* amorphous InGaZnO4 of low density (5.24 g/cm³), O atom (bonded to 2 In and 1 Zn at 1.95 to 2.07 Å), defect-free, quenched sample 1: LAK on r2SCAN geometries (remark: such values missed their lab check; a learned potential made the glass) C_Q(¹⁷O) 4.66 MHz